Simulation summary

Task: estimate the CCSD(T)//ωB97X-D3(BJ) result for the gas-phase dissociative ionization e⁻ + Sc(vinyl)3 → Sc(vinyl)2 + C2H3⁺ + 2 e⁻ (remark: not checked against measurements).
Answer: thermochemical threshold energy at 0 K 12.43 eV

Q: What does r²SCAN-D4//ωB97X-D3(BJ) give for the gas-phase dissociative ionization e⁻ + Mg(NMe2) → Mg + NMe2⁺ (rearranged) + 2 e⁻ (remark: not checked against measurements)?
A: The thermochemical threshold energy at 0 K is 7.33 eV.